Calculated properties

Calculations on BaLa6In [P4/mmm] with r2SCAN meta-GGA yield a largest atom-resolved magnetic moment of 0.28 μB, a spontaneous magnetization of 0.00 T, a magnitude of the spin polarisation of the Fermi-level density of states of 0.00 % and an energy by which FM order is favored over the best competing order of -52.4 meV per magnetic atom. With r²SCAN+U, we obtain for AlCuKO$_{3}$ [Pmma] a largest atom-resolved magnetic moment of 0.68 μB, a spontaneous magnetization of 0.00 T and an energy by which FM order is favored over the best competing order of -6 meV per magnetic atom.